Crystal & Symmetry & System & Theory & Remark & Result \\
\hline
H-terminated Si(100)-(2×1) (one H per dimer atom) & - & C atom (in C7H10Ru; bonded to 2 H and 2 C) of the adsorbed product of the step Si-H* + Ru(EtCp)(dmpd) → Si-Ru(EtCp)* + Hdmpd (dmpd = 2,4-dimethylpentadienyl), surface concentration Γ = 0.85 nm⁻² & r²SCAN on r²SCAN+rVV10 geometries & the product may have lower forms & Q_Bader of C (ground state) 0.10 e; q_Bader(C) with the core hole (hole charge included) -1.07 e; Bader electrons gained by the adsorbate upon core-hole creation (overestimates the charge transfer) 0.28 \\
bare Ru(0001) & - & C atom (in C9H15Pt; bonded to 3 H and Pt; one of 3 alike) of the adsorbed product of the step Pt(MeCp)Me3 → C9H15Pt* + H* (Pt(MeCp)Me3 dissociates at a C-H bond of the ring's methyl), coverage 0.99 per nm² & r²SCAN on r²SCAN+rVV10 geometries & the product may have lower forms; a charge-transfer final state, so the main line may lie higher & q_Bader(C) with the core hole (hole charge included) -1.05 e; Bader electrons gained by the adsorbate upon core-hole creation (overestimates the charge transfer) 0.85 \\
α-cristobalite SiO2(101) surface with 4.9 single silanol groups per nm² & - & C atom (bonded to 3 H and C; one of 5 alike) of intact adsorbed Ta(OEt)5, surface concentration Γ = 0.61 nm⁻² & r²SCAN on r²SCAN+rVV10 geometries & - & Q_Bader of C (ground state) -0.02 e; q_Bader(C) with the core hole (hole charge included) -1.10 e; Bader electrons gained by the adsorbate upon core-hole creation (overestimates the charge transfer) 0.05; range (max − min) of C 1s shifts over like atoms in the initial-state approximation 0.32 eV \\
Rh(111) (clean surface) & - & C atom (bonded to H, 2 C and Mg; one of 5 alike) of intact adsorbed MgCp2, surface concentration Γ = 1.01 nm⁻² & r²SCAN on r²SCAN+rVV10 geometries & partly dissociated, with a bond stretched by over 18%; at best metastable, as a reacted form is lower; a charge-transfer final state, so the main line may lie higher & q_Bader(C) with the core hole (hole charge included) -1.30 e; Bader electrons gained by the adsorbate upon core-hole creation (overestimates the charge transfer) 0.69 \\
Mo(110) (clean surface) & - & C atom (in C6H5CoO; bonded to O and Co, and to 3 Mo of the surface) of the adsorbed product of the step CoCp(CO)2 → Co(C5H5)(CO)* + CO*, surface concentration Γ = 0.89 nm⁻² & r²SCAN on r²SCAN+rVV10 geometries & the product may have lower forms & Q_Bader of C (ground state) -0.10 e; q_Bader(C) with the core hole (hole charge included) -0.66 e; Bader electrons gained by the adsorbate upon core-hole creation (overestimates the charge transfer) 1.08 \\
bare, unpassivated (110) RuAl & - & C atom (bonded to H, 2 C and Ru, and to Ru of the surface; one of 2 alike) of intact adsorbed RuCp2, surface concentration Γ = 1.00 nm⁻² & r²SCAN on r²SCAN+rVV10 geometries & at best metastable, as a reacted form is lower & Q_Bader of C (ground state) -0.23 e; q_Bader(C) with the core hole (hole charge included) -1.22 e; Bader electrons gained by the adsorbate upon core-hole creation (overestimates the charge transfer) 0.57 \\
surface-hydroxylated m-HfO2(-111) (2.3 OH_t and 2.3 OH_br per nm²) & - & C atom (bonded to 2 O and C, and to O of the surface) of intact adsorbed CF3COOH, surface concentration Γ = 0.76 nm⁻² & r²SCAN on r²SCAN+rVV10 geometries & at best metastable, as a reacted form is lower; a bond of the surface opens & Q_Bader of C (ground state) 1.74 e; q_Bader(C) with the core hole (hole charge included) 0.54 e; Bader electrons gained by the adsorbate upon core-hole creation (overestimates the charge transfer) 0.69 \\
β-Ga2O3 & C2/m & C on O's site next to a vacancy of O, charge -2, on the O site with 3 Ga at 1.84 to 1.94 Å and the O site with 4 Ga at 1.87 to 2.07 Å, atom: C with 4 Ga at 1.87 to 1.96 Å, part of the defect & r²SCAN & - & QTAIM atomic charge of C in the ground state -1.50 e \\
Si0.5Ge0.5(100)-(2×1) slab whose dimer atoms each carry one H & - & C atom (in C5H9O2; bonded to H and 2 C) of reacted acetylacetone (enol) (turned into C5H9O2 (with H from the slab, on Si)), surface concentration Γ = 0.82 nm⁻² & r²SCAN on r²SCAN+rVV10 geometries & one random arrangement of the alloy; other products may be lower & Q_Bader of C (ground state) -0.15 e; q_Bader(C) with the core hole (hole charge included) -1.25 e; Bader electrons gained by the adsorbate upon core-hole creation (overestimates the charge transfer) 0.12 \\
bare W(110) & - & C atom (in C6H15O3Si; bonded to 3 H and C; one of 3 alike) of reacted Si(OEt)4 (split into C6H15O3Si (on W) and C2H5O (on W)), coverage 0.88 per nm² & r²SCAN on r²SCAN+rVV10 geometries & other products may be lower & Q_Bader of C (ground state) -0.02 e; q_Bader(C) with the core hole (hole charge included) -1.12 e; Bader electrons gained by the adsorbate upon core-hole creation (overestimates the charge transfer) 0.48; range (max − min) of C 1s shifts over like atoms in the initial-state approximation 0.31 eV \\
4H-CSi & - & C interstitial next to P on the C site (C_i–P_C), 4H, q = +1, C site (4 × Si at 1.89 Å) & r²SCAN & - & Bader charge of one C atom 4.2 Å from the defect center -2.69 e \\
bare C54-TiSi2(001) & - & C atom (bonded to O and W; C-O 1.14 Å, C-W 2.08 Å) of intact adsorbed W(CO)6, coverage 0.64 per nm² & r²SCAN on r²SCAN+rVV10 geometries & the thin slab distorts; the surface is metastable, as it has a lower form; at best metastable, as a reacted form is lower & Q_Bader of C (ground state) 0.97 e; q_Bader(C) with the core hole (hole charge included) 0.31 e; Bader electrons gained by the adsorbate upon core-hole creation (overestimates the charge transfer) 0.90 \\
bare, unpassivated (100) TiN & - & C atom (bonded to 3 H and O; one of 4 alike) of intact adsorbed Hf(OMe)4, surface concentration Γ = 0.86 nm⁻² & r²SCAN on r²SCAN+rVV10 geometries & - & Q_Bader of C (ground state) 0.50 e; q_Bader(C) with the core hole (hole charge included) -0.63 e; Bader electrons gained by the adsorbate upon core-hole creation (overestimates the charge transfer) 0.70 \\
pristine α-Al2O3(0001) & - & C atom (in C9H24HfN3; bonded to 2 H, N and C; C-N 1.46 Å, C-C 1.52 Å) of the adsorbed product of the step Hf(NEtMe)4 → Hf(NEtMe)3* + NEtMe*, surface concentration Γ = 0.73 nm⁻² & r²SCAN on r²SCAN+rVV10 geometries & the product may have lower forms & Q_Bader of C (ground state) 0.42 e; q_Bader(C) with the core hole (hole charge included) -0.74 e; Bader electrons gained by the adsorbate upon core-hole creation (overestimates the charge transfer) 0.13 \\